[DFT (r2SCAN)] O2SeY2 (P-3m1, No. 164), (0001) in-plane biaxial strain of +2.4%: calculated band gap = 2.74 eV
[hybrid DFT (HSE06)] N4Nb2TaZr (P3m1, No. 156): formation energy = -1.37 eV/atom
[hybrid DFT (HSE06)] GeRuZr2 (P2_1/m, No. 11), lattice fixed to that of Zr2CoGe (remark: without LO-TO splitting): highest zone-center phonon = 266 cm-1
[DFT (PBEsol)] FrHO (Cmc2_1, No. 36) (remark: without LO-TO splitting): highest zone-center phonon = 3303 cm-1
[BEEF-vdW] ScPdGa (P-6m2) (remark: without LO-TO splitting): highest zone-center phonon = 215 cm-1
[DFT (PBEsol)] CuSbTe2 (Pnma, No. 62): elastic Debye temperature = 191.6 K [expt.: CuSbTe2 (phase not stated): Debye temperature 175 K]
[rVV10] CuAu-ordered CuAlSe2 (P-4m2): calculated band gap = 0.74 eV [expt.: CuAlSe2 (chalcopyrite, I-42d): band gap 2.71 eV]
[DFT (PBEsol)] LaLuScCd3 (I4/mmm): volume = 24.2 Å³/atom
[DFT (r2SCAN)] ordered Si0.5Ge0.5 (Imm2, No. 44), (001) in-plane biaxial strain of -1.6%: energy relative to the unstrained cell = 6.216 meV/atom, mean in-plane stress, positive in tension = -2.708 GPa
[PBEsol+DMFT] NbO (Pm-3m, No. 221), uniaxial [111] strain of -1%: largest lasting moment of a d shell in the paramagnet = 0.118 μB, largest instantaneous moment of a d shell = 1.581 μB, mass enhancement of the quasiparticles = 1.127
[DFT (PBEsol)] GeRb2S4Zn (I-42m, No. 121): volume = 24.4 Å³/atom
[hybrid DFT (HSE06)] Au3Zn (P63/mmc): calculated band gap = 0.00 eV
[SevenNet-0 (machine-learned potential)] Sr2CuCoSi2 (P-4m2): volume = 24.0 Å³/atom
[hybrid DFT (HSE06)] AuBaSn (P6_3/mmc, No. 194) (remark: without LO-TO splitting): highest zone-center phonon = 147 cm-1
[PET-OMat-S (machine-learned potential)] CaMgS2 (Cmcm, No. 63): formation energy = -1.72 eV/atom
[hybrid DFT (HSE06)] AsCsPRbZn2 (C2/m, No. 12): calculated band gap = 1.20 eV